Simulation summary

Calculations on Ca2BiRhO6 (space group P21/c) with r²SCAN yield a number of 6s electrons per bismuth atom in filled states of 1.1, a VBM-referenced center of mass of the occupied Bi 6s partial DOS of -10.00 eV, a number of 6p electrons per bismuth atom in filled states of 1.2, a VBM-referenced center of mass of the occupied Bi 6p partial DOS of -5.52 eV, a number of 4d electrons per rhodium atom in filled states of 7.2 and a VBM-referenced center of mass of the occupied Rh 4d partial DOS of -2.58 eV.

With r²SCAN, we obtain for CaP2O6 (space group C2/c) an energy offset between the first and second valence bands of 0.08 eV.

With r²SCAN, we obtain for Ca2MgNi4Ge3 (space group P-4m2) a number of 3d electrons per nickel atom in filled states of 9.0, a centre of gravity of the occupied Ni 3d states with respect to the Fermi energy of -1.91 eV, a number of 4s electrons per germanium atom in filled states of 1.6, a centre of gravity of the occupied Ge 4s states with respect to the Fermi energy of -9.03 eV, a number of 4p electrons per germanium atom in filled states of 3.5 and a centre of gravity of the occupied Ge 4p states with respect to the Fermi energy of -3.23 eV.

Calculations on AgBi2RuO6 (space group R3) with r²SCAN yield an effective mass of electrons in the (001) plane of 2.5 m_e and an electron effective mass along the c axis of 3.1 m_e.